Computed values

Gd3GaO6 (110) with a Gd2BiO2 (001) overlayer / r2SCAN+rVV10 / shortest distance across 2.35 Å / interface dipole 2.82 eV
crystalline Nb on amorphous Al2O3 / r2SCAN with HSE06 band edges (remark: a learned potential made the glass; doubtful) / hole barrier 4.17 eV
β-Al0.75In0.5Ga0.75O3/β-Al0.25In0.25Ga1.5O3 on β-Ga2O3(001) / a dielectric-dependent hybrid + spin-orbit coupling (remark: this method failed a lab check: barrier for holes) / hole barrier from the first layer into the second 0.107 eV
crystalline HfYN2 on amorphous Al2O3 / r2SCAN with HSE06 band edges (remark: a learned potential made the glass; doubtful) / hole barrier 5.264 eV
ScAs on H-terminated diamond(110) / DFT-r2SCAN / interface energy 0.66 J/m²
Zr2Rh deposited on CdS (0001) / DFT-r2SCAN / interface energy -1.04 J/m²
hexagonal Si3N4 (11-20) with a ZnSnAs2 (101) overlayer / r2SCAN+rVV10 / work of separation 1.48 J/m² / shortest distance across 1.95 Å / interface dipole -2.28 eV
HfGeO4 (001) with a TiSi (210) overlayer / r2SCAN+rVV10 (remark: this method failed a lab check: work of separation) / work of separation 1.26 J/m²
P4/nmm Ta2Se(001) on P63/mmc GaSe(0001) / r2SCAN+rVV10 (remark: this method failed a lab check: work of separation) / work of separation 0.36 J/m²
SmSI (0001) with a Tc (0001) overlayer / r2SCAN+rVV10 / shortest distance across 2.94 Å / interface dipole 1.09 eV
TiC (100)/single-layer WSSe (S side down) junction / r2SCAN+rVV10 / unrelaxed work of separation 0.440 J/m² / spacing 3.113 Å / work function of the contact 4.674 eV / change of vacuum level on adding the sheet -0.742 eV
PtSn deposited on In2AsP (001) / DFT-r2SCAN / interface energy 0.87 J/m²
In(101) on B-ended VB2(0001) (aluminium diboride structure) / r2SCAN+rVV10 / work of separation 1.75 J/m² / work of adhesion (at most twice the metal's surface energy) 1.03 J/m² / contact angle 0 degrees / spacing 2.38 Å
SnO2 (101) with a ZrSi2 (001) overlayer / r2SCAN+rVV10 / shortest distance across 1.72 Å / interface dipole -1.48 eV
P in place of Si at the interface of Pt2Si(001) on Si(001), 1.69×10¹⁴ per cm² / DFT-HSE06 (remark: the contact is strongly strained; an idealized interface; the same calculation in r2SCAN failed its lab check) / segregation energy (from the interior of Si) -0.28 eV / segregation energy (from the interior of Pt2Si) -0.97 eV / partition energy (inside Pt2Si less inside Si) 0.69 eV
monolayer MoSSe (S side down) on Ir(111) / r2SCAN+rVV10 with HSE06 band edges (remark: this method failed a lab check: a barrier's change between two contacts, against spectra) / electron barrier 0.726 eV / hole barrier 1.222 eV
Co (0001) on top of Sc2Si2O7 (111) (thortveitite type) / r2SCAN+rVV10 / spacing 1.49 Å
ZnAs2 (100) with a TbHg (110) overlayer / r2SCAN+rVV10 (remark: this method failed a lab check: work of separation) / work of separation 1.36 J/m²
P63/mmc Ti2AlN(0001) on Pnna GeAsSe(001) / r2SCAN+rVV10 with HSE06 band edges (remark: this method failed a lab check: a barrier's change between two metals on one substrate) / electron barrier 1.18 eV / hole barrier 1.10 eV
AlGaAs2 (112) [zincblende (110)]/AlInAs2 (112) [zincblende (110)] junction, lattice match 2 / DFT-HSE06 (remark: not checked against measurements) / valence offset (film less substrate) -0.16 eV / conduction offset (film less substrate) 0.19 eV
AgI (110) with a tetragonal HfO2 (101) overlayer / r2SCAN+rVV10 / work of separation 0.33 J/m² / shortest distance across 2.31 Å / interface dipole -0.33 eV
Os3Pt on amorphous ZrO2 / DFT-r2SCAN (remark: a learned potential made the glass) / work function of the parted electrode 4.970 eV / unrelaxed work of separation 2.058 J/m²
YAl0.5Lu0.5O3/KNbO3 heterojunction, pseudomorphic on KNbO3(001) / a dielectric-dependent hybrid + spin-orbit coupling (remark: this method failed a lab check: barrier for electrons) / electron barrier from the first layer into the second -3.747 eV
RuO2 (100) with a tetragonal HfO2 (100) (distorted by relaxation) overlayer / r2SCAN+rVV10 (remark: this method missed its lab check) / static permittivity of the film's bulk crystal along the normal 89.9 / electronic permittivity of the film's bulk crystal along the normal 4.92